First-principles data

Crystal & Space group & System & Method & Remark & Result \\
\hline
hydroxylated rutile SnO₂(110) with surface densities of 4.7 terminal and 4.7 bridging OH per nm² & - & Ga atom (in CH3Ga; bonded to C, and to 4 O of the surface) of the adsorbed product of the step O-H* + O-GaMe2* → (O)2GaMe* + CH4 (earlier: GaMe3 binds at O-H and loses Me as CH4), surface coverage 0.78 nm⁻² & HSE06 ΔSCF on r2SCAN+rVV10 geometries & its lab check passed, but had no case like this; its calibration, in a metal, may not carry over; the product may have lower forms & Ga 2p3/2 binding energy (referenced to the vacuum level of the adsorbate-free surface, calibrated to one measured line) 1123.25 eV \\
monoclinic ZrO₂ & P2₁/c & C–Ti complex (C(O)–Ti(Zr)), S = 1/2 center of charge +1 and roughly C1 symmetry, on the O site coordinated by 3 Zr at 2.09 Å on average & PBEsol on HSE06 geometries & this charge is never the stable one & sum of C atomic spin populations 0.51 electrons; sum of O atomic spin populations 0.27 electrons; sum of Ti atomic spin populations 0.14 electrons; sum of Zr atomic spin populations 0.08 electrons \\
A-type La₂O₃ & - & Sr–vacancy complex (Sr(La)–Va(O)), ground-state structure at each charge state q & HSE & not checked against measurements & change in charged-state formation energy at E_F = VBM, q = +1, hydrostatic ΔV/V = -1.5% 15 meV; change in charged-state formation energy at E_F = VBM, q = +1, hydrostatic ΔV/V = +1.5% -25 meV; ΔE_form (-2% biaxial strain, (001) plane, q = +1, E_F at VBM) 35 meV; ΔE_form (+2% biaxial strain, (001) plane, q = +1, E_F at VBM) -39 meV; E_form(ε = -1%) − E_form(ε = 0), uniaxial σ ∥ [100], q = +1, E_F = E_V, lowest-energy orientation 34 meV; E_form(ε = +1%) − E_form(ε = 0), uniaxial σ ∥ [100], q = +1, E_F = E_V, lowest-energy orientation 8 meV \\
MgZnO₂ in space group Pmc2₁ doped to 1.3×10²¹ cm⁻³ with Nb on the Mg sublattice (6.25% of sites) & - & ordered alloy, periodically repeated neutral dopants, lattice constants fixed at the undoped r2SCAN values, no SOC & r²SCAN & not checked against measurements & band centre of the minority-spin Nb d states in the conduction band above the VBM 5.68 eV; lowest energy of the minority-spin Nb d-like level lying in the conduction band, measured from the valence-band maximum 5.23 eV; maximum energy of the minority-spin Nb d level within the conduction band above the VBM 6.80 eV; occupancy of the minority-spin Nb d level in the conduction band 0.0 %; localisation on Nb of the minority-spin Nb d level resonant in the conduction band 57 % \\